Computed values

## CdCl₅KMn in C2/c, no. 15
r²SCAN+U+rVV10 results
maximum spin moment within an atomic sphere: 4.33 μB